DFT results

formula  system  functional  remark  minimum migration energy for one hop [eV]  transition-state solution energy for the easiest hop, relative to bulk rhodium [eV]
an extra Rh atom in amorphous WSi2  relaxed from the largest voids, mean over sites  RPBE on r2SCAN geometries  the same calculation in r2SCAN missed its lab check; a learned potential made the glass; a lower path may be missing; other atoms move most in some hops; single hops understate the barrier to diffusion  1.20  -0.65